First-principles data

compound; symmetry; case; method; remark; result
(100)-oriented TiWCu surface; P4/nmm; 4.7 Å slab; DFT-HSE06; -; DOS near E_F (about ±0.2 eV) 0.459 states/eV per atom
(100)-oriented PdGa3 surface; Cmcm; 8.5 Å slab; DFT-PBEsol; -; DOS near E_F (about ±0.2 eV) 0.355 states/eV per atom
(110)-oriented Rh3Cu7 surface; C2/m; 10.5 Å slab; r²SCAN+D3(BJ)-ATM; -; DOS near E_F (about ±0.2 eV) 0.955 states/eV per atom
(101)-oriented Sc2HfRu3 surface; P4/mmm; 9.1 Å slab; DFT-HSE06; -; DOS near E_F (about ±0.2 eV) 0.417 states/eV per atom
(11-20)-oriented MoRu4Co surface; P-6m2; 8.1 Å slab; DFT-r2SCAN; -; "DOS near E_F (about ±0.2 eV) 1.025 states/eV per atom; spin polarisation of the electronic states near the Fermi level 1.44 %; largest atomic spin magnetic moment 2.111 μB"
(100)-oriented ZrNiCuSi2 surface; I-4m2; 5.6 Å slab; DFT-PBEsol; -; DOS near E_F (about ±0.2 eV) 0.941 states/eV per atom
NbW4Mo; Amm2; (010) surface, 9.5 Å film; DFT-HSE06; doubtful: the cells may differ in a second way, such as a distortion that only some of them made, so their differences needn't come from the stated change; DOS near E_F (about ±0.2 eV) 0.641 states/eV per atom
Mn2CoNi; I-4m2; (100) surface, 7.0 Å film; DFT-PBEsol; doubtful; "DOS near E_F (about ±0.2 eV) 1.265 states/eV per atom; spin polarisation of the electronic states near the Fermi level 19.45 %; largest atomic spin magnetic moment 3.388 μB"
(101)-oriented RhNi4Al5 surface; P4/mmm; 8.5 Å slab; DFT-r2SCAN; -; DOS near E_F (about ±0.2 eV) 0.451 states/eV per atom
(110)-oriented ZrNbO4 surface; I41md; 7.2 Å slab; DFT-PBEsol; -; DOS near E_F (about ±0.2 eV) 0.287 states/eV per atom
(010)-oriented IrNi5 surface; Amm2; 5.1 Å slab; DFT (LDA); -; "DOS near E_F (about ±0.2 eV) 2.106 states/eV per atom; spin polarisation of the electronic states near the Fermi level -52.34 %; largest atomic spin magnetic moment 0.834 μB"
(100)-oriented Zr2Nb surface; P4/nmm; 8.3 Å slab; DFT-HSE06; -; DOS near E_F (about ±0.2 eV) 0.937 states/eV per atom